Simulation summary

Crystal; Case; Functional; Ta-N distance (bond that the reaction breaks) [Å]; Ta-N Mayer bond order (bond that the reaction breaks); H-N distance (bond that the reaction breaks) [Å]; H-N Mayer bond order (bond that the reaction breaks); Ta-N distance (bond that the reaction forms) [Å]; Ta-N Mayer bond order (bond that the reaction forms)
product complex (PC) of the gas-phase protolysis reaction Ta(N(CH3)2)5 + N2H4 → Ta(N(CH3)2)4(NH2NH) + HN(CH3)2; total electron spin 0; ωB97X-D3(BJ); 2.42; 0.37; 2.26; 0.00; 2.08; 1.01